Q: What does r²SCAN give for Ag2Ba2TeSeF2 in No. 99?
A: The maximum phonon wavenumber is 325 cm⁻¹, the highest LO phonon frequency at Γ is 325 cm⁻¹, the DOS-weighted average phonon frequency ω_av is 121 cm⁻¹, the θ_D (from mean phonon frequency) is 231 K, the largest phonon band gap is 22 cm⁻¹ and the phonon zero-point energy E_ZP is 22.4 meV atom⁻¹.

Task: estimate the r²SCAN result for Zr2NiS4 in No. 8 (remark: may be too low, without LO-TO splitting).
Answer: maximum phonon wavenumber 403 cm⁻¹

Task: estimate the r²SCAN result for Al2(SeO4)3 in R-3.
Answer: maximum phonon wavenumber 1046 cm⁻¹, highest LO phonon frequency at Γ 1046 cm⁻¹, DOS-weighted average phonon frequency ω_av 450 cm⁻¹, θ_D (from mean phonon frequency) 864 K, largest phonon band gap 295 cm⁻¹ and phonon zero-point energy E_ZP 83.7 meV atom⁻¹

Q: What does r²SCAN give for CoNa6S4 in No. 186?
A: The maximum phonon wavenumber is 329 cm⁻¹, the highest LO phonon frequency at Γ is 329 cm⁻¹, the DOS-weighted average phonon frequency ω_av is 176 cm⁻¹, the θ_D (from mean phonon frequency) is 337 K, the largest phonon band gap is 23 cm⁻¹ and the phonon zero-point energy E_ZP is 32.7 meV atom⁻¹.

Q: What does r²SCAN+U give for CoGeO3 in C2/c?
A: The maximum phonon wavenumber is 869 cm⁻¹, the highest LO phonon frequency at Γ is 849 cm⁻¹, the DOS-weighted average phonon frequency ω_av is 385 cm⁻¹, the θ_D (from mean phonon frequency) is 740 K, the largest phonon band gap is 99 cm⁻¹ and the phonon zero-point energy E_ZP is 71.7 meV atom⁻¹.

Q: What does r²SCAN+U give for SrFe2(SeO3)4 in P2/m?
A: The maximum phonon wavenumber is 887 cm⁻¹, the DOS-weighted average phonon frequency ω_av is 354 cm⁻¹, the θ_D (from mean phonon frequency) is 679 K, the largest phonon band gap is 61 cm⁻¹, the phonon zero-point energy E_ZP is 65.8 meV atom⁻¹ and the constant-volume specific heat capacity at 298 K is 0.513 kJ/(kg K).

Q: What does r²SCAN give for Cd2RuC6N6 in No. 162?
A: The maximum phonon wavenumber is 2167 cm⁻¹, the DOS-weighted average phonon frequency ω_av is 541 cm⁻¹, the θ_D (from mean phonon frequency) is 1039 K, the largest phonon band gap is 1446 cm⁻¹, the phonon zero-point energy E_ZP is 100.7 meV atom⁻¹ and the constant-volume specific heat capacity at 298 K is 0.546 kJ/(kg K).

Task: estimate the r²SCAN result for SnMnAg2S4 in No. 82.
Answer: maximum phonon wavenumber 357 cm⁻¹, highest LO phonon frequency at Γ 357 cm⁻¹, DOS-weighted average phonon frequency ω_av 175 cm⁻¹, θ_D (from mean phonon frequency) 335 K, largest phonon band gap 31 cm⁻¹ and phonon zero-point energy E_ZP 32.5 meV atom⁻¹

Task: estimate the r²SCAN result for AlCo2Si2 in No. 164.
Answer: maximum phonon wavenumber 459 cm⁻¹, DOS-weighted average phonon frequency ω_av 285 cm⁻¹, θ_D (from mean phonon frequency) 547 K, largest phonon band gap 50 cm⁻¹, phonon zero-point energy E_ZP 53.0 meV atom⁻¹ and constant-volume specific heat capacity at 298 K 0.525 kJ/(kg K)

Q: What does r²SCAN give for Ag6GeO4(SeO4) in I41/amd (remark: may be too low, without LO-TO splitting)?
A: The maximum phonon wavenumber is 858 cm⁻¹.

Q: What does r²SCAN give for ZnAg7F12 in No. 148 (remark: may be too low, without LO-TO splitting)?
A: The maximum phonon wavenumber is 400 cm⁻¹.

Task: estimate the r²SCAN+rVV10 result for AgIn2AsTe2 in I-4m2 (remark: may be too low, without LO-TO splitting).
Answer: maximum phonon wavenumber 216 cm⁻¹

Q: What does r²SCAN give for Ga2Cr5Ti in No. 115?
A: The maximum phonon wavenumber is 295 cm⁻¹, the DOS-weighted average phonon frequency ω_av is 190 cm⁻¹, the θ_D (from mean phonon frequency) is 365 K, the largest phonon band gap is 0 cm⁻¹, the phonon zero-point energy E_ZP is 35.3 meV atom⁻¹ and the constant-volume specific heat capacity at 298 K is 0.414 kJ/(kg K).

Q: What does r²SCAN+rVV10 give for C6H4LiNO3 in No. 15?
A: The maximum phonon wavenumber is 3223 cm⁻¹, the DOS-weighted average phonon frequency ω_av is 979 cm⁻¹, the θ_D (from mean phonon frequency) is 1877 K, the largest phonon band gap is 1478 cm⁻¹, the phonon zero-point energy E_ZP is 182.0 meV atom⁻¹ and the constant-volume specific heat capacity at 298 K is 1.08 kJ/(kg K).

Task: estimate the r²SCAN result for ScAuO2 in No. 166.
Answer: maximum phonon wavenumber 696 cm⁻¹, highest LO phonon frequency at Γ 696 cm⁻¹, DOS-weighted average phonon frequency ω_av 311 cm⁻¹, θ_D (from mean phonon frequency) 597 K, largest phonon band gap 13 cm⁻¹ and phonon zero-point energy E_ZP 57.9 meV atom⁻¹

Q: What does r²SCAN+rVV10 give for Al2BaTe2Se2 in No. 66?
A: The maximum phonon wavenumber is 410 cm⁻¹, the DOS-weighted average phonon frequency ω_av is 162 cm⁻¹, the θ_D (from mean phonon frequency) is 311 K, the largest phonon band gap is 70 cm⁻¹, the phonon zero-point energy E_ZP is 30.2 meV atom⁻¹ and the constant-volume specific heat capacity at 298 K is 0.269 kJ/(kg K).